## Al1 La1 O6 Sc1 Y1 (space group P1̄)
evGW0 from r2SCAN results
minimum direct band gap (evGW0): 8.16 eV